Computed values

crystal & space group & case & method & remark & result \\
\hline
cubic boron nitride & - & point defect Pd_{B}, 1 in 27 & LDA+U & doubtful: the moment doesn't fit the electron count, so bands are partly filled on this k-mesh & total magnetization of the cell 0.723 μ_B; largest single-site spin moment (m_max) 0.297 μ_B \\
ordered La2S0.5Se2.5 & Immm & point defect V_{La}× (next to 6 Se), 30-atom cell & mBJ & doubtful & total magnetization of the cell 1 μ_B \\